Formula & Space group & Theory & Magnitude of m$_s$(Am) with SOC [Bohr magnetons] & Total spin moment (SOC included) [μB per formula unit] \\
\hline
Am$_2$ClF$_6$ & C2/m & r2SCAN meta-GGA & 4.87 & 10.67 \\